compound, symmetry, experimental value, theory, remark, result
CdCoO3, "P-1, #2", -, r²SCAN+U, -, ΔHf -1.1 eV per atom
La2PdH2O2, "I4/mmm, #139", -, DFT (r2SCAN), -, ΔHf -2.1 eV per atom
Zr3TaNi2, Fmm2, -, DFT-PBE, -, density 8.98 g/cm^3; E_hull (compound itself excluded from the hull) 42 meV atom⁻¹; cohesive energy 6.32 eV per atom; DOS(EF) 0.87 per eV per atom
Tl2MnPdF6, "Fm-3m, #225", -, r²SCAN+U, -, net magnetic moment μ 0.3 μ_B/atom
NpTc2, I41/amd, -, DFT (r2SCAN), the magnetic order is undecided, maximum local magnetic moment 3.16 Bohr magnetons; magnetization 0.63 T; absolute spin polarisation at the Fermi level 51 %; energy gain of the FM state over the most stable alternative spin configuration 4 meV per magnetic atom
Sr2InTaO6, "R-3, #148", -, r²SCANh, -, net magnetic moment μ 0.0 μ_B/atom
PdPtCuZn, I4/mmm, -, r²SCAN+rVV10, -, density 13.31 g/cm^3; DOS(EF) 0.21 per eV per atom
CaBe2Ge2-type SrPd2Sb2, -, -, r²SCAN+rVV10, -, volume 23 Å^3/atom
RbAlF4, Cmcm, -, r²SCAN+rVV10, -, cohesive energy 4.95 eV per atom
S2O7I3Cl3, "P1, #1", -, r²SCAN+D4, -, volume 23 Å^3/atom
Ti6Sn2N, P-3m1, -, DFT-PBEsol, -, density 6.32 g/cm^3; DOS(EF) 1.01 per eV per atom
K5Ag2Se2Cl3, "I4/mmm, #139", -, hybrid DFT (HSE06), -, calculated smallest valence-to-conduction band separation at the same k-point 1.80 eV
Cs2CrTiCl6, "C2/m, #12", -, r²SCAN+U+rVV10, -, calculated smallest valence-to-conduction band separation at the same k-point 1.09 eV
VMn2Sb3, "P63/mmc, #194", -, DFT (r2SCAN), -, maximum local magnetic moment 3.81 Bohr magnetons; magnetization 0.43 T; absolute spin polarisation at the Fermi level 18 %; energy gain of the FM state over the most stable alternative spin configuration -40 meV per magnetic atom
Cs2AlH3, "P63mc, #186", -, DFT (r2SCAN), -, volume 27 Å^3/atom
Ta5Si3B, "P63/mcm, #193", -, DFT-PBE, -, density 12.50 g/cm^3; E_hull (compound itself excluded from the hull) 9 meV atom⁻¹; cohesive energy 7.37 eV per atom; DOS(EF) 0.43 per eV per atom
K2AgCuF6, "P4/mmm, #123", -, DFT (r2SCAN), -, ΔHf -2.2 eV per atom
MnV2O4, Fd-3m, -, DFT (r2SCAN), -, ΔHf -2.5 eV per atom
LiIrAl2, "Fm-3m, #225", -, DFT (r2SCAN), -, density 7.78 g/cm^3; cohesive energy 4.75 eV per atom; DOS(EF) 0.37 per eV per atom
NaZn4Sb3, "R-3m, #166", -, r²SCAN+rVV10, -, ΔHf -0.1 eV per atom
CaNiSb, P4/nmm, -, r²SCAN+rVV10, -, density 5.66 g/cm^3; E_hull (compound itself excluded from the hull) 46 meV atom⁻¹; cohesive energy 4.01 eV per atom; DOS(EF) 0.83 per eV per atom
cupric chloride (CuCl2), "C2/c, #15", "CuCl2 (C2/m): density = 3386 kg/m³, or 3.386 g/cm³ (298 K), cohesive energy = 2.85 eV per atom (heats of formation)", DFT (r2SCAN), -, density 3.35 g/cm^3; E_hull (compound itself excluded from the hull) 38 meV atom⁻¹; cohesive energy 2.88 eV per atom
ThSbAs, "P4/nmm, #129", -, DFT-PBE, -, ΔHf -1.0 eV per atom
Pd2ZnAl, "Fm-3m, #225", -, DFT (r2SCAN), -, bulk modulus B0 167 GPa
YCoC2, "Cc, #9", -, DFT (r2SCAN), -, volume 12 Å^3/atom
SiF3, "P21/c, #14", -, r²SCAN+rVV10, -, density 2.54 g/cm^3; E_hull (compound itself excluded from the hull) 64 meV atom⁻¹; cohesive energy 4.99 eV per atom
NaTl3, "Pm-3m, #221", -, DFT (r2SCAN), -, density 9.44 g/cm^3; E_hull (compound itself excluded from the hull) 8 meV atom⁻¹; cohesive energy 1.92 eV per atom; DOS(EF) 0.56 per eV per atom
PrMg5Bi4, P-3m1, -, DFT (r2SCAN), 4f moments left out, net magnetic moment μ 0.0 μ_B/atom
Pb2Fe2O5, "I4/mmm, #139", -, r²SCAN+U, -, volume 17 Å^3/atom
Cs3NiO2(O2)2, "P-1, #2", -, r²SCAN+U, -, maximum local magnetic moment 0.78 Bohr magnetons; magnetization 0.00 T; energy gain of the FM state over the most stable alternative spin configuration -7 meV per magnetic atom
ThSbTe, P4/nmm, -, DFT-PBE, -, ΔHf -1.0 eV per atom
CaNiBN, "P4/nmm, #129", -, DFT-PBE, -, bulk modulus B0 127 GPa